Calculated properties

polar orthorhombic (Pca21) ZrO₂ with Sc on 6.25% of the cation sites and compensating vacancies on 1.56% of the O sites, (001) film, 0% biaxial strain, Zr₃₀Sc₂O₆₃ SQS cell, homogeneous polarization switching via the tetragonal phase | r²SCAN+rVV10 (remark: not checked against measurements) | switching barrier: 31.9 meV per formula unit | energy of the reversed state relative to the start, with the dopants left in place: 4.4 meV per formula unit | spontaneous polarization (half the charge switched along c): 49.6 μC/cm²
reorganized amorphous SiO₂ surface with free OH sites after HCl adsorption to a coverage of 5.5 nm⁻², surface unit cell of 1.45 nm² | r²SCAN+rVV10 (remark: a rebuilt layer, which a real surface needn't reach; from a provisional projection; one patch of a glass that a learned potential made) | mean H-O ICOHP (added H bonded to 1 O): -8.55 eV | mean H-O bond order ICOBI (added H bonded to 1 O): 0.69
reaction Co(tmeda)(C2H5)Cl* → Co(tmeda)(C2H4)Cl* + H* on Al/Co-terminated CoAl(110), tmeda: tetramethylethylenediamine | harmonic transition-state theory on RPBE//rev-vdW-DF2 (remark: the program warned about an electronic state) | log10 of the forward rate constant in s⁻¹ (200 °C): 10.0 | log10 of the forward rate constant in s⁻¹ (300 °C): 10.5 | log10 of the forward rate constant in s⁻¹ (400 °C): 10.9
first transition state in the aqueous oxidation of the Ge-Si bond of Ge(SiH3)2F-SiH3 (a cluster model of SiGe) by H2O2, 3 further explicit waters, etchant at 1 mol/L, multistep oxidation; at this point: Si-O forms and 2 H transfers | ωB97M-V/SMD//B3LYP-D4 | Ge-Si Wiberg bond order (bond to the leaving group): 0.91 | intrinsic atomic orbital charge on the central Ge: 0.30 e | intrinsic atomic orbital charge on the leaving Si: 0.57 e
otherwise clean Si(001)-(2×1) surface, reaction SnH2* → SnH* + H* (decomposition of an adsorbed fragment; the group's H moves to a surface Si atom that is bonded to its site) bridging neighbouring atoms of two dimers in one row (Si and Si), surface cell area 2.36 nm² | r²SCAN+rVV10 | zero-point correction to the activation barrier: -0.05 eV
wurtzite AlN (P63mc), Sb on Al's site, charge -2, no free-carrier scattering, 1e20 defects/cm³ | r²SCAN + T-matrix and Boltzmann transport (remark: this method missed its lab check on dopants that give free carriers; the defect's scattering is probably a little low) | mean phonon-defect scattering rate from the force-constant change alone (2 THz): 2.5 ns⁻¹ | mean phonon-defect scattering rate from the force-constant change alone (3 THz): 33 ns⁻¹ | mean phonon-defect scattering rate from the force-constant change alone (4 THz): 200 ns⁻¹ | mean phonon-defect scattering rate from the force-constant change alone (6 THz): 190 ns⁻¹ | mean phonon-defect scattering rate from the force-constant change alone (8 THz): 200 ns⁻¹ | mean phonon-defect scattering rate from the force-constant change alone (12 THz): 160 ns⁻¹
aqueous cleavage of the Si-O bond of Si(OH)2-O in the ring Si(OH)2O(Si(OH)2O) (a cluster model of strained SiO2) by HF with H3O⁺, 3 extra explicit H2O, [preassociated etchant] = 1 M, associative mechanism | r²SCAN-D4/SMD//B3LYP-D4 (remark: this method missed its lab check) | Gibbs energy barrier at 25 °C (largest rise from the reactants or any minimum reached first): 28.7 kJ/mol | log10 of the Eyring rate per bond in s⁻¹ (25 °C, 1 mol/L of preassociated etchant): 7.8
amorphous Al₂O₃ with 7.2×10¹⁴ OH/cm², reaction O-H* + WF6 → O-WF5* + HF, 10 Pa gas pressure, 1.11 nm² cell | transition-state theory on rev-vdW-DF2//r²SCAN+rVV10 (remark: this method missed its lab check on sticking probabilities; a higher saddle may lie on the way; one patch of a glass that a learned potential made; other bonds change too; the slab has a lower form) | log10 of the reverse rate constant in s⁻¹ (250 °C): 7.8 | log10 of the reaction probability per collision (250 °C): -1.1
the aqueous oxidation of the Ge-H bond of GeH(GeH3)2-H (a cluster model of germanium) by H2O2, 2 further explicit waters, etchant at 1 mol/L, one-step oxidation | ωB97M-V/SMD//B3LYP-D4 (remark: this method missed its lab check; B3LYP-D4 and ωB97M-V disagree, so the saddle may be misplaced; probably too high, as this functional overestimates saddles with a long O-O bond; ωB97M-V's barriers for Ge and SiGe are far above those from measured etch rates) | Gibbs energy barrier at 25 °C (largest rise from the reactants or any minimum reached first): 159.4 kJ/mol | log10 of the Eyring rate per bond in s⁻¹ (25 °C, 1 mol/L of etchant): -15.1 | log10 of the second-order Eyring rate constant per bond in L mol⁻¹ s⁻¹ (25 °C, dilute limit): -15.1
third transition state in the aqueous cleavage of the B-O bond of B(OH)2-OSi(OH)3 (a cluster model of borosilicate glass) by acid hydrolysis with H3O⁺, 1 further explicit water, etchant at 1 mol/L, associative path; at this point: B-O breaks and H transfer | ωB97M-V/SMD//B3LYP-D4 | B-O Wiberg bond order (bond to the leaving group): 0.37 | intrinsic atomic orbital charge on the central B: 0.95 e | intrinsic atomic orbital charge on the leaving O: -0.77 e
a-InGaZnO₄, In atom (bonded to 5 O; to 6 O without the defect; 2.24 Å from the defect) at an O vacancy (charge 0; the missing O was bonded to 3 In and 1 Ga; nearest metals In at 1.8 Å, In at 2.0 Å, In at 2.2 Å, Ga at 2.4 Å and Ga at 3.3 Å) | LAK on r²SCAN geometries (remark: such values missed their lab check, which had only other elements; a learned potential made the glass) | quadrupole coupling C_Q of ¹¹⁵In: 103 MHz
Ru(0001) (clean surface), surface Ru atom (bonded to 9 Ru, and to C of the adsorbate; level with the adsorbate-free surface's top heavy atom; one of 3 alike) beside the adsorbed product of the step NMe2* → NMe* + CH3* (earlier: NMe2 is adsorbed alone), θ = 0.99 nm⁻² | r²SCAN ΔSCF on r²SCAN+rVV10 geometries (remark: its lab check passed, but had no case like this; the product may have lower forms) | core-level Ru 3d5/2 binding energy (from the Fermi level, calibrated to one measured line): 279.80 eV | core-level Ru 3d5/2 binding-energy shift (relative to the substrate's own line): -0.19 eV | initial-state part of the Ru 3d5/2 shift (relative to the substrate's own line): -0.15 eV | final-state (screening) part of the Ru 3d5/2 shift (relative to the substrate's own line): -0.04 eV
antimony-doped wurtzite GaN (16.7% of cation sites), unstressed single-domain crystal, disorder represented by a single Ga₄₀Sb₈N₄₈ quasirandom cell | DFT (LDA) (remark: the same calculation in r2SCAN+rVV10 missed its lab check; the gap is narrow, which makes responses unsure) | piezoelectric constant d33: 0.8 pm/V | piezoelectric constant d31: -0.5 pm/V | piezoelectric constant d15: -3.8 pm/V | piezoelectric constant d33,f of a clamped film (along c): 0.52 pm/V
reaction Ir(EtCp)(chd)* + O* → Ir(cyclo[C(CHCH3)CHCHCHCH])(chd)* + OH* on Ir(211), chd: 1,3-cyclohexadiene | harmonic transition-state theory on rev-vdW-DF2 (remark: this method missed its lab check on barriers) | log10 of the forward rate constant in s⁻¹ (200 °C, per site at unit coverages): -6.3 | log10 of the forward rate constant in s⁻¹ (300 °C, per site at unit coverages): -3.0 | log10 of the forward rate constant in s⁻¹ (400 °C, per site at unit coverages): -0.6 | log10 of the backward rate constant in s⁻¹ (300 °C, per site at unit coverages): -10.9
TiN(111), with a full layer of O in the places of the next N, and H on one O in three, reaction O-H* + MoO2Cl2 → O-MoO2Cl* + HCl (first ligand exchange), surface cell area 0.93 nm² | r²SCAN+rVV10 (remark: not checked against measurements; the path was followed in a higher electronic state) | adsorption energy before reaction (negative if bound): -1.23 eV
gaseous Zr(OMe), name: methoxozirconium | r²SCAN-D4//ωB97X-D3(BJ) (remark: not checked against measurements) | vertical ionization energy: 5.78 eV | adiabatic ionization energy: 5.75 eV | vertical electron affinity: 0.40 eV | adiabatic electron affinity: 0.51 eV | anion vertical detachment energy: 0.59 eV
amorphous InZnO_x (In/Zn = 1/1), In atom (neighbours O at 2.08, 2.14, 2.16, 2.17 and 2.19 Å; H at 2.43 Å; nearest metal Zn at 3.05 Å; 2.43 Å from the defect) at interstitial H (charge 0; as H on metal; nearest metals Zn at 1.7 Å, Zn at 1.8 Å, In at 2.4 Å, Zn at 3.2 Å and In at 3.3 Å) | DFT-r2SCAN (remark: a learned potential made the glass; the structure isn't a minimum in HSE06; this method's Ga and In couplings were 30 to 70% too small in two measured radicals; the isotropic part lacks core polarization; this form is never the stable one in HSE06) | isotropic ¹¹⁵In hyperfine coupling: -39.5 MHz | principal ¹¹⁵In hyperfine value (smallest in size): -37.2 MHz | principal ¹¹⁵In hyperfine value (middle in size): -40.3 MHz | principal ¹¹⁵In hyperfine value (largest in size): -41.1 MHz
RuSi (Pm-3m), O migration by the interstitial mechanism, under 1 bar each of H2O and H2, as if the solution stayed dilute and no compound formed | r²SCAN + harmonic transition-state theory (remark: not checked against measurements; reaching this path from the most stable site may cost more) | log10 of the permeability in atoms/(m s) (100 °C): -41.0 | log10 of the permeability in atoms/(m s) (400 °C): -13.6 | log10 of the permeability in atoms/(m s) (800 °C): -0.7
N2 adsorbed on hydroxylated monoclinic HfO2(-111), with 2.3 terminal OH, 2.3 bridging OH and 2.3 H2O per nm², coverage 0.76 per nm², intact | HSE06-D3//r²SCAN+rVV10 (remark: not checked against measurements) | adsorption energy (negative if bound): -0.27 eV
gaseous [Au(Me-amd)]2, Me-amd: N,N'-dimethylacetamidinato | PBE0-D3(BJ) | dipole moment: 0.00 D | HOMO energy: -5.10 eV | computed HOMO-LUMO gap: 4.77 eV | zero-point energy: 700.1 kJ/mol | standard entropy at 298 K: 593 J/(mol K) | harmonic wavenumber of the strongest infrared band: 1617 cm-1
β-Si₃N₄(0001) surface with OH and NH densities of 6.0 and 6.0 nm⁻², respectively, reaction O-H* + MoO2Br2 → O-MoOBr2(OH)*, 1.50 nm² surface unit cell | optB88-vdW//r²SCAN+rVV10 (remark: r2SCAN+rVV10 missed its lab check on barriers; a lower path may exist; the slab has a lower form) | activation barrier (from the adsorbed state): 1.37 eV | transition-state energy (relative to the separated reactants): 0.54 eV
reaction NiCp(NO)* → Ni(cyclo[CCHCHCHCH])(NO)* + H* on Si-terminated NiSi2(111) | rev-vdW-DF2 (remark: this method missed its lab check; the barrier may be too low, as DFT didn't follow the whole path) | activation barrier from the adsorbed reactant: 1.26 eV | energy of the transition state relative to the gas-phase reactant: -0.28 eV
the aqueous cleavage of the Hf-O bond of Hf(OH)3-OHf(OH)3 (a cluster model of HfO2) by H2O2 (keeping its O-O bond), 3 further explicit waters, etchant at 1 mol/L, a path on which the metal first binds the new group | ωB97M-V/SMD//B3LYP-D4 (remark: this method missed its lab check; the metal has fewer neighbors than in many solids, so may react far more easily than its film; the metal may hold too few waters; ωB97M-V's barriers on metals are below measured ones; forms with a further bridge, which can be much lower, were left out) | Gibbs energy barrier at 25 °C (largest rise from the reactants or any minimum reached first): 54.6 kJ/mol | log10 of the Eyring rate per bond in s⁻¹ (25 °C, 1 mol/L of etchant): 3.2
bare rutile TiO2(110), ordered monolayer of the thiol C12H26S (R-SH → RS* + H*, R = dodecyl, H* on a surface anion), Γ = 3.49 molecules nm⁻², 2/cell | BEEF-vdW on rev-vdW-DF2 geometries (remark: this kind of calculation missed its lab check; sensitive to the slab's thickness; such changes were mostly too negative; protons moved, so the layer isn't quite the equation's product) | change in work function on coating (the step in the vacuum level, with no band bending): -1.14 eV